Simulation summary

According to AM05, La₃ZnCdSn₂ [Imm2] (remark: doubtful: the cell and its end members may not have kept one structure) has an energy of mixing from La3Zn2Sn2 and La3Cd2Sn2 in the Immm structure of 3.187 meV/atom.